Computed values

AM05 predicts that the (11-20) surface of Mg2Pd3Sn (space group P-3m1) (11.3 Å film) (remark: doubtful: it includes the strain energy of another functional's geometry) has a surface energy of 1.2 J/m².

SevenNet-l3i5+D3(BJ) (machine-learned potential) gives Zr2SOH2Br2 (space group Pm) an atomic volume of 18 Å³/atom.

r2SCAN predicts that Se substituting for P (next to 1 B) in GaBPSb (space group Cm) (1 in 6) has a DOS within ~0.4 eV of E_F of 0.169 states/eV per atom.

r2SCAN predicts that tetragonal PdCa2H4 (100) (space group I4/mmm, no. 139) (film thickness 7.0 Å) has a calculated bandgap energy of 0.2 eV.

PBEsol predicts that a neutral W-on-Pt antisite (site 2 of 5) in WPt14Pd (space group P4/mmm) (32-atom cell, from the pure elements) has an energy of formation of -0.3 eV.

HSE06 gives a neutral Si vacancy (site 4 of 6) in Si11C (space group P-4m2) (48-atom cell) a DOS within ~0.4 eV of E_F of 0.086 states/eV per atom.

rMS-RPBEl predicts that a neutral Zr monovacancy (VZr) in rhombohedral ZrHf3N4 (space group R3m, no. 160) (32-atom simulation cell) has a DOS within ~0.4 eV of E_F of 0.313 states/eV per atom.

rVV10 gives a neutral O interstitial (O_i) in triclinic NiCO5 (space group P1, no. 1) (35 atoms per supercell, pure elements as reference) (remark: doubtful: a missing or small moment may come from starting with too little spin, or none) an energy of formation of 1.2 eV.